First-principles data

compound & space group & theory & cell length a [angstrom] & cell length c [angstrom] & ρ [g/cm³] & avg. NN distance rNN [angstrom] & shortest O–neighbor distance in the first coordination shell [angstrom] & d_max from O to its first coordination shell [angstrom] \\
\hline
PbAl₂HfO₆ & I4̄2m & GGA-PBEsol & 5.219 & 7.586 & 8.608 & 1.997 & 1.896 & 2.110 \\